First-principles data

transition-state theory on HSE06-D3(BJ)//r2SCAN+rVV10 run on hydroxylated monoclinic HfO2(-111), with 2.3 terminal OH and 2.3 bridging OH per nm², reaction Ru(dmbd)(CO)3 → Ru(dmbd)(CO)2* + CO (Ru(dmbd)(CO)3 = tricarbonyl(2,3-dimethylbutadiene)ruthenium), 1.31 nm² cell, gas at 10 Pa (remark: not checked against measurements; with estimated vibrations) finished: Arrhenius activation energy of desorption of the gaseous product (250 °C) = 0.59 eV, log10 of the rate constant of desorption of the gaseous product in s⁻¹ (250 °C) = 8.0